Computed values

Within RPBE//r2SCAN+rVV10, the etch step Cl2(g) → Cl (on a further Ge) + Cl (on a further Si), with the surface's Si-Ge parted (the first reaction of Cl2 near the Ge-Si back bond of (*Ge)(*Si)(*SiH)GeH) on Si0.5Ge0.5(100)-(2×1), with one H on each dimer atom (at a site with one Ge that starts bonded to H at 1.54, Si at 2.40, Si at 2.46 and Ge at 2.44 Å, 1.22 nm² cell) (remark: r2SCAN+rVV10 missed its lab check on barriers; another bond may react more easily; one random arrangement of the alloy) is found to have an activation barrier (from the adsorbed state) of 0.41 eV, a transition-state energy (relative to the separated reactants) of 0.49 eV, a reverse barrier of 2.79 eV and an overall barrier (largest rise from any state to a later one) of 0.49 eV.

The reaction O-H* + SiMe2Cl2 → O-SiMe2Cl* + HCl (first ligand exchange) on α-cristobalite SiO2(101) with 4.9 single silanols per nm² (1.63 nm² cell) was studied in rev-vdW-DF2//r2SCAN+rVV10 (remark: r2SCAN+rVV10 missed its lab check on barriers), where its activation barrier (from the adsorbed state) equals 0.87 eV, its transition-state energy (relative to the separated reactants) equals 0.38 eV, its reverse barrier (from the adsorbed products) equals 0.89 eV and its overall barrier (largest rise from any state to a later one, desorption included) equals 0.87 eV.

The etch step (*C)3Si• + CF3I(g) → (*C)3SiI + CF3(g) (the dangling bond taking I from CF3I) on hydrogen-terminated 4H-SiC(0001) with one Si-H bond per top-layer Si atom (A_cell = 0.98 nm²) was studied in r2SCAN+rVV10 (remark: this method missed its lab check on barriers; no saddle was found; on the hexagonally stacked one of this polytype's two terraces; semilocal DFT tends to lower or remove radicals' barriers), where its activation barrier (from the start of the path) equals 0.00 eV and its overall barrier (largest rise from any state to a later one, desorption included) equals 0.09 eV.

The ligand transfer F* + AlH(CH3)2 → H* + AlF(CH3)2, which hands H to a top Hf atom (originally bonded to 6 F) on HfF4 (100) surface (1.52 nm² slab cell) was studied in RPBE//r2SCAN+rVV10 (remark: r2SCAN+rVV10 missed its lab check on barriers; a higher saddle may lie on the way; a lower path may exist), where its activation barrier (from the adsorbed state) equals 0.51 eV, its transition-state energy (relative to the separated reactants) equals -0.16 eV, its reverse barrier (from the adsorbed products) equals 0.21 eV and its overall barrier (largest rise from any state to a later one, desorption included) equals 1.14 eV.

Within RPBE//r2SCAN+rVV10, the reaction O-H* + InCp → O-In* + CpH (first ligand exchange) on amorphous InGaZnO4 with 6.9 × 10¹⁴ OH groups/cm² (A_cell = 1.16 nm²) (remark: r2SCAN+rVV10 missed its lab check on barriers; a higher saddle may lie on the way; one patch of a glass that a learned potential made) is found to have an activation barrier (from the adsorbed state) of 0.12 eV, a transition-state energy (relative to the separated reactants) of 0.81 eV, a reverse barrier (from the adsorbed products) of 0.70 eV and an overall barrier (largest rise from any state to a later one, desorption included) of 0.81 eV.

The etch step (*Ge)SiCl3 + HCl(g) → *GeH + SiCl4(g) (HCl breaking the last Si-Ge back bond) on H-covered Ge(111) with one adatom bound to each topmost Ge (A_cell = 1.25 nm²) was studied in r2SCAN+rVV10 (remark: this method missed its lab check on barriers), where its activation barrier (from the adsorbed state) equals 1.93 eV, its transition-state energy (relative to the separated reactants) equals 1.73 eV, its reverse barrier (from the adsorbed products) equals 2.31 eV and its overall barrier (largest rise from any state to a later one, desorption included) equals 1.93 eV.

The etch step *YF3 + *O + HF(g) + H2O(g) → *YF3-F + *O-H + H2O(g) (HF splitting its H-F bond over YF3 and O, with H2O as the proton's relay) on fluorinated bixbyite Y2O3(111), with 9.3 F per nm² (A_cell = 1.94 nm²) was studied in RPBE//r2SCAN+rVV10 (remark: not checked against measurements; the surface has many forms, and lower ones may exist), where its activation barrier (from the adsorbed state) equals 1.26 eV, its transition-state energy (relative to the separated reactants) equals 0.48 eV and its reverse barrier (from the adsorbed products) equals 0.49 eV.

Within r2SCAN+rVV10, the etch step SOCl2(g) → Cl (on 1 Ni) + SOCl (on 2 Ni and 1 O), with the surface's Ni-O parted (SOCl2 breaking its S-Cl bond) on bare NiO(100) surface (1.38 nm² slab cell) (remark: not checked against measurements; no Hubbard U; the path starts from an adduct; the saddle covers only a later part of the step; the saddle may be that of another motion) is found to have an activation barrier (from the start of the path) of 0.71 eV and a transition-state energy (relative to the separated reactants) of -1.38 eV.

The etch step *Al + *NH + HF(g) + NH3(g) → *Al-F + *NH-H + NH3(g) (HF splitting its H-F bond over Al and NH, with NH3 as the proton's relay) on AlN(10-10) with each topmost Al capped by one NH2 and each topmost N by one H (A_cell = 0.93 nm²) was studied in r2SCAN+rVV10 (remark: not checked against measurements; a barrierless path may exist; a higher saddle may lie on the way; other bonds change too; the saddle covers only a later part of the step), where its activation barrier (from an intermediate) equals 0.48 eV, its transition-state energy (relative to the separated reactants) equals -1.06 eV and its overall barrier (largest rise from any state to a later one, desorption included) equals 0.85 eV.

Within r2SCAN+rVV10, the reaction N-Ga(NMe2)2* + NH3 → N-Ga(NH2)(NMe2)* + HNMe2 (co-reactant's ligand exchange; following N-H* + Ga(NMe2)3 → N-Ga(NMe2)2* + HNMe2; the grafted Ga is bonded to one NH and one NH2 of the surface) on GaN(10-10) with every surface Ga capped by one NH2 and every surface N by one H (A_cell = 0.99 nm²) (remark: this method missed its lab check on barriers; a higher saddle may lie on the way) is found to have an activation barrier (from the adsorbed state) of 0.80 eV, a transition-state energy (relative to the separated reactants) of 0.11 eV and a reverse barrier (from the adsorbed products) of 0.34 eV.

The reaction AsH3(g) + CH3* → AsH2* + CH4(g) (exchange with a surface group; the molecule's H atom bonds to the surface group's C atom, and the rest of the molecule stays on the surface) at a surface Ga atom on otherwise clean GaP(001)-2×4 with mixed dimers (a neighbouring P bears H, 2.36 nm² cell) was studied in rev-vdW-DF2//r2SCAN+rVV10 (remark: not checked against measurements; the barrier may be largely the molecule's release from another site), where its activation barrier (from the adsorbed state) equals 1.62 eV, its transition-state energy (relative to the separated reactants) equals 1.17 eV and its reverse barrier (from the adsorbed products) equals 1.86 eV.

Within rev-vdW-DF2//r2SCAN+rVV10, the reaction Br* + H* → HBr(g) (recombinative desorption) at two top atoms that face each other across a trough (Si-Br and Si-H) on Si(110) surface with its remaining dangling bonds terminated by H (in-plane supercell area 1.25 nm²) (remark: r2SCAN+rVV10 missed its lab check on barriers; no saddle was found) is found to have an activation barrier of 3.11 eV.